Calculated properties

Calculations on BaSc₂F₈ (space group C2, no. 5) with r2SCAN yield an average volume per atom of 14.9 Å³ per atom.

With r2SCAN, we obtain for Sr₂PtZn₇ (space group P4̄m2, no. 115) a DOS at E_F of 0.45 per eV per atom.

With r2SCAN, we obtain for Ta₆VRu₅ (space group Cmmm, no. 65) a net magnetization of 0.031 T and a DOS spin polarization at E_F of 21 %.

Calculations on Ca₄RhZn₃ (space group Pmm2, no. 25) with r2SCAN yield a bare plasma frequency ω_pl of 3.58 eV, an rms Fermi velocity ⟨v_F²⟩^(1/2) of 4.77 ×10⁵ m/s, an interconnect figure of merit ρλ of 19.9 ×10⁻¹⁶ Ω m², a minimum plasma energy ħω_p of 2.59 eV, a maximum plasma frequency of 4.44 eV and a ρλ product along the best axis of 14.3 ×10⁻¹⁶ Ω m².

Calculations on Mg₄Rh₃Ag (space group R3̄m, no. 166) with r2SCAN yield a width of the hyperbolic region of 0.00 eV and an average interband dielectric loss factor ε″ over the 800–2500 nm band of 26.

With r²SCAN+U, we obtain for Zn7Mo6O24 (space group P-1) a ⟨q_Bader⟩(Zn) of 1.44 e, a ⟨q_Bader⟩(Mo) of 2.70 e and a ⟨q_Bader⟩(O) of -1.09 e.

With r2SCAN, we obtain for Cs₂Te₄O₉ (space group I4̄2d, no. 122) an E_f of -1.33 eV atom⁻¹.

With r2SCAN, we obtain for Mg₃N₂ (space group P6₃/mmc, no. 194) a DOS effective mass m_d* of the conduction band of 0.20 mₑ, an effective conduction band density of states (300 K) of 2.3e+18 cm⁻³, a ΔE to next CB of 1.83 eV, a hole mass of 3.5 mₑ, an effective hole mass for density of states calculations of 8.2 mₑ and a N_v at room temperature of 5.9e+20 cm⁻³.

With r²SCAN+rVV10, we obtain for KPdPS₄ (space group P4₂/mnm, no. 136) a per-atom electron population of the occupied K(3p) states of 6.0, a barycentre of the filled part of the K 3p band referenced to the valence band edge E_v of -13.04 eV, a per-atom electron population of the occupied Pd(4d) states of 8.9, a barycentre of the filled part of the Pd 4d band referenced to the valence band edge E_v of -2.01 eV, a per-atom electron population of the occupied P(3p) states of 2.8 and a per-atom electron population of the occupied S(3p) states of 4.6.

Calculations on AgPO₄ (space group C2/c, no. 15) with r2SCAN yield a ⟨q_Bader⟩(Ag) of 1.35 e, a ⟨q_Bader⟩(P) of 3.85 e and a ⟨q_Bader⟩(O) of -1.30 e.

With r2SCAN, we obtain for NiIrB (space group F4̄3m, no. 216) a Fermi-level DOS projected onto Ni 3d orbitals (per eV per Ni atom) of 0.52, a Fermi-level DOS projected onto Ir 5d orbitals (per eV per Ir atom) of 0.80 and a Fermi-level DOS projected onto B 2p orbitals (per eV per B atom) of 0.13.

With r2SCAN, we obtain for pyrochlore Ca₂Ru₂O₇ a C11 of 275 GPa, a C12 of 114 GPa and a C44 of 106 GPa.